DFT results

Within r2SCAN, CsAgF3 [Pm-3m, #221] is found to have an E_f of -2.1 eV per atom.
Within r2SCAN+U, Ni4O5 [I4/m, #87] is found to have a theoretical density of 6.11 g/cm³ and an electronic DOS g(EF) of 0.26 per eV per atom.
NaErSe2 [R-3m, #166] was studied in r2SCAN+rVV10, where its E_f equals -2.0 eV per atom.
CuGaO(PO4) [C2/c, #15] was studied in r2SCANh, where its calculated minimum direct band gap equals 3.23 eV and its theoretical density equals 4.88 g/cm³.
NaNi3O6 [P-31m, #162] was studied in r2SCAN, where its volume equals 12 A^3/atom.
Within HSE06, ZnGaSbTe [P1, #1] is found to have a calculated electronic band gap of 1.3 eV.
Ba2SrMoO6 [P2_1/c, #14] was studied in HSE06, where its calculated minimum direct band gap equals 3.68 eV.
MnNbSbO6 [P4_2nm, #102] was studied in r2SCAN+U, where its magnetic energy difference ΔE = E_other − EFM (lowest-energy other order) equals -3 meV per magnetic atom.
Within HSEsol, Sr4CaO5 [I4/m] is found to have a volume of 16 A^3/atom.
HfCoSn [P-62m, #189] (non-spin-polarized) was studied in r2SCAN, where its incompressibility equals 158 GPa.
Within r2SCAN, LaEuTi2O6 [Imm2] (remark: the magnetic order is undecided) is found to have a net magnetization of 0.7 μB per atom.
K4Tc2NCl9 [P4/mmm, #123] was studied in r2SCAN+rVV10, where its theoretical density equals 2.73 g/cm³, its decomposition energy (negative if stable) equals 4 meV per atom and its cohesive energy per atom equals 3.75 eV per atom.
Within r2SCAN, Na3(HPO4)(H2PO4) [P1, #1] is found to have a volume of 12 A^3/atom.
Mg4Pd7As6 [Im-3m, #229] was studied in PBE, where its volume equals 17 A^3/atom.
LiNiSi2O6 [C2/c] was studied in r2SCAN, where its theoretical density equals 3.68 g/cm³, its decomposition energy (negative if stable) equals 65 meV per atom and its cohesive energy per atom equals 5.65 eV per atom.
Within r2SCAN+rVV10, YMnPO [P4/nmm, #129] is found to have an E_f of -2.2 eV per atom.
CsLuO2 [P4/nmm, #129] was studied in r2SCANh, where its volume equals 21 A^3/atom.
KNaCu2O4 [Pmmn, #59] was studied in r2SCAN+rVV10, from the elastic constants, where its longitudinal sound velocity vl (polycrystalline average) equals 4.61 km s⁻¹, its vt (polycrystal) equals 2.42 km s⁻¹ and its Debye temperature θD calculated from elastic constants equals 261 K.
Within r2SCAN+rVV10, KIn4Cl5 [Immm, #71] is found to have an E_f of -1.2 eV per atom.
Within HSE06, BaZnOTe [R3m, #160] is found to have a volume of 26 A^3/atom.
Within r2SCAN, V2CoBe3 [R-3m] is found to have an E_f of -0.2 eV per atom.
LiNiO2 [P2_1/c, #14] was studied in r2SCAN+U, where its site magnetic moment (max.) equals 0.97 μB and its net magnetization equals 0.00 T.
CrVO3 [C2/c] was studied in PBE, where its volume equals 11 A^3/atom.
Within a study of an altermagnet's splitting in HSE06 (with r2SCAN+U's k-mesh correction), FeVO4 [I4_1md, #109] is found to have a mean altermagnetic spin-splitting energy calculated with the HSE06 hybrid functional of 0.120 eV.